According to r2SCAN meta-GGA, Ni substituting for Ge in ZrGeO4 (I41/a) (1 in 4) has a lattice constant a of 4.885 Å, a lattice constant c of 10.60 Å, a mean distance from the doped site to its 4 nearest neighbours of 1.823 Å and a change in volume per atom of 0.564 %. At the r²SCAN+D3(BJ) level, HfZrTa₂Se₈ (C2/m) shows a lattice constant a of 13.96 Å, a lattice constant b of 3.607 Å, a lattice constant c of 12.57 Å, a density of 7.435 g/cm³, a mean distance to the nearest neighbour of 2.606 Å and a β of the conventional cell of 116.9 °. According to rVV10, Hf₂VS₄Te₂ (C2/m) has a lattice constant a of 19.39 Å, a lattice constant b of 3.572 Å, a lattice constant c of 6.634 Å, a density of 5.758 g/cm³, a mean distance to the nearest neighbour of 2.577 Å and a β of the conventional cell of 96.44 °. According to r2SCAN meta-GGA, In incorporated on the Sn sublattice (In(Sn)) in U₂Fe₂Sn (P4/mbm) (In doping level: 16.7%) has a lattice constant a of 7.252 Å, a lattice constant c of 3.316 Å, a mean distance from the doped site to its 14 nearest neighbours of 3.097 Å and a change in volume per atom of -0.025 %. According to DFT (PBEsol), alpha-Cr has a lattice constant a of 2.814 Å, a density of 7.748 g/cm³, a mean distance to the nearest neighbour of 2.437 Å and a shortest distance between two atoms of 2.437 Å. Measurements on it find a = 2.881 Å (α (bcc)) and a density of 7.19 g/cm³ (at STP). According to r2SCAN meta-GGA, V₅B₂Ge (Fmmm) has a lattice constant a of 8.183 Å, a lattice constant b of 8.185 Å and a lattice constant c of 10.82 Å. At the r2SCAN meta-GGA level, Pt₂In₃ (P3̄m1) shows a lattice constant a of 4.569 Å and a lattice constant c of 5.583 Å. Experimentally, Pt2In3 (P-3m1) has a = 4.53, c = 5.51 Å (D5_13). According to r2SCAN meta-GGA, Mg₅MnPt₆ (Immm) has a lattice constant a of 4.189 Å, a lattice constant b of 7.009 Å and a lattice constant c of 12.56 Å. According to r2SCAN meta-GGA, Hf substituting for Zr in ScZr3O (R-3m) (1 in 21) has a lattice constant a of 6.427 Å, a lattice constant c of 7.881 Å, a mean distance from the doped site to its 2 nearest neighbours of 2.236 Å and a change in volume per atom of -0.131 %. At the r2SCAN meta-GGA level, Ni incorporated on the Cu sublattice (Ni(Cu)) in eta-Ti₄Cu₂O (1-in-8 replacement) shows a lattice constant a of 11.38 Å, a mean distance from the doped site to its 12 nearest neighbours of 2.690 Å and a change in volume per atom of -0.302 %. At the r2SCAN meta-GGA level, Si4CGe3 (I-42m) shows a lattice constant a of 5.251 Å and a lattice constant c of 10.38 Å. At the r2SCAN meta-GGA level, LaPt6Ga4 (P-6m2) shows a lattice constant a of 7.311 Å and a lattice constant c of 3.980 Å. According to r²SCAN+D3(BJ), ZrTeSe4 (C2/m) has a lattice constant a of 13.97 Å, a lattice constant b of 3.854 Å and a lattice constant c of 6.816 Å. At the r2SCAN meta-GGA level, Th3N4 (R-3m) shows a lattice constant a of 3.874 Å and a lattice constant c of 27.47 Å. Measurements on it find a = 3.87, c = 27.39 Å (hexagonal). At the r2SCAN meta-GGA level, Nb₂RuTe₄ (C2/m) shows a lattice constant a of 14.19 Å, a lattice constant b of 3.778 Å, a lattice constant c of 6.737 Å, a density of 8.176 g/cm³, a mean distance to the nearest neighbour of 2.696 Å and a β of the conventional cell of 116.2 °. According to r2SCAN meta-GGA, V substituting for Ta in TaFe (Pm-3m) (1 in 16) (remark: doubtful) has a lattice constant a of 3.055 Å, a mean distance from the doped site to its 8 nearest neighbours of 2.599 Å and a change in volume per atom of -0.663 %. At the r2SCAN meta-GGA level, Pd incorporated on the Nb sublattice (Pd(Nb)) in cubic double perovskite Sr₂AlNbO₆ (1-in-4 replacement) shows a lattice constant a of 7.772 Å, a mean distance from the doped site to its 6 nearest neighbours of 1.979 Å and a change in volume per atom of -0.578 %. According to r2SCAN meta-GGA, La2Au7Al3 (P2/m) has a lattice constant a of 5.789 Å, a lattice constant b of 4.481 Å and a lattice constant c of 9.346 Å. At the DFT (PBEsol) level, Ti incorporated on the Nb sublattice (Ti(Nb)) in Nb₄Co₅Sb₅ (I4̄) (1-in-8 replacement) shows a lattice constant a of 9.215 Å, a lattice constant c of 5.876 Å, a mean distance from the doped site to its 4 nearest neighbours of 2.508 Å and a change in volume per atom of -0.191 %. At the r2SCAN meta-GGA level, Ga substituting for Hg in Ag2HgSnSTe3 (Cm) (1 in 4) shows a lattice constant a of 8.748 Å, a lattice constant b of 9.014 Å, a lattice constant c of 7.677 Å, a mean distance from the doped site to its 4 nearest neighbours of 2.591 Å and a change in volume per atom of -0.566 %. At the r2SCAN meta-GGA level, Hf substituting for Ta in TaNbRu6 (I4/mmm) (1 in 4) shows a lattice constant a of 5.489 Å, a lattice constant c of 15.50 Å, a mean distance from the doped site to its 12 nearest neighbours of 2.783 Å and a change in volume per atom of 0.539 %. At the r2SCAN meta-GGA level, Mo₁₂IrNiAl₂ (Pmm2) shows a lattice constant a of 4.923 Å, a lattice constant b of 4.931 Å and a lattice constant c of 9.891 Å. According to r2SCAN meta-GGA, B incorporated on the C sublattice (B(C)) (site 1 of 6) in TiMoSiC₃ (P3m1) (1-in-18 replacement) has a lattice constant a of 3.267 Å, a lattice constant c of 15.84 Å, a mean distance from the doped site to its 4 nearest neighbours of 2.043 Å and a change in volume per atom of 0.848 %. According to HSE06 hybrid DFT, Sn incorporated on the Ge sublattice (Sn(Ge)) in clinopyroxene MgGeO₃ (C2/c) (1-in-8 replacement) has a lattice constant a of 9.680 Å, a lattice constant b of 8.990 Å, a lattice constant c of 5.203 Å, a mean distance from the doped site to its 4 nearest neighbours of 1.940 Å and a change in volume per atom of 1.751 %. At the r2SCAN meta-GGA level, Ru₄Al₃B₂ (P4/mmm) shows a lattice constant a of 8.481 Å and a lattice constant c of 2.928 Å. At the DFT (PBEsol) level, P substituting for V in NdVO4 (I41/amd) (1 in 6) shows a lattice constant a of 7.261 Å, a lattice constant c of 6.328 Å, a mean distance from the doped site to its 4 nearest neighbours of 1.558 Å and a change in volume per atom of -1.155 %. At the r2SCAN meta-GGA level, Ca substituting for Hf in Co2HfSi2 (I4/mmm) (1 in 5) shows a lattice constant a of 3.735 Å, a lattice constant c of 9.552 Å, a mean distance from the doped site to its 16 nearest neighbours of 2.976 Å and a change in volume per atom of 1.962 %. At the r2SCAN meta-GGA level, Li substituting for Cu in CoNiCuAl2 (P3m1) (1 in 6) shows a lattice constant a of 3.938 Å, a lattice constant c of 4.852 Å, a mean distance from the doped site to its 11 nearest neighbours of 2.639 Å and a change in volume per atom of 0.661 %. According to r2SCAN meta-GGA, MgY₃O (C2/m) has a lattice constant a of 6.838 Å, a lattice constant b of 6.838 Å and a lattice constant c of 4.835 Å. At the r2SCAN meta-GGA level, As incorporated on the Sn sublattice (As(Sn)) in alpha-SnS (1-in-16 replacement) shows a lattice constant a of 11.47 Å, a lattice constant b of 3.908 Å, a lattice constant c of 4.509 Å, a mean distance from the doped site to its 3 nearest neighbours of 2.465 Å and a change in volume per atom of -1.478 %. According to r2SCAN meta-GGA, Ta substituting for Hf (site 1 of 3) in Hf3SnO8 (P2) (1 in 6) has a lattice constant a of 4.875 Å, a lattice constant b of 5.748 Å, a lattice constant c of 5.243 Å, a mean distance from the doped site to its 6 nearest neighbours of 2.014 Å and a change in volume per atom of 0.701 %. At the r2SCAN meta-GGA level, CoPt₃Cu₃Ni (C2) shows a lattice constant a of 5.232 Å, a lattice constant b of 15.09 Å, a lattice constant c of 3.668 Å, a density of 14.36 g/cm³, a mean distance to the nearest neighbour of 2.579 Å and a mean distance from Ni to its 12 nearest neighbours of 2.597 Å.